Computed values

Crystal & Case & Theory & Remark & Nuclear quadrupole coupling constant C_Q of ⁷¹Ga [MHz] & Quadrupolar asymmetry parameter η$_{Q}$ \\
\hline
low-density amorphous structure of InGaZnO$_{4}$ at 5.24 grams per cubic centimetre & Ga atom (neighbours O at 1.92, 1.93, 2.03 and 2.15 Å; H at 1.59 Å; nearest metal Zn at 2.95 Å; 1.59 Å from the defect) at an O vacancy holding two H (charge 0; as two H on metals; the missing O was bonded to 2 Ga and 1 Zn; nearest metals Ga at 1.9 Å, Zn at 2.1 Å, Ga at 2.2 Å, In at 3.4 Å and Ga at 3.7 Å) & HSE06 on r2SCAN geometries & such values missed their lab check; a learned potential made the glass; the sign means little, as η is near 1 & 14.9 & 0.94 \\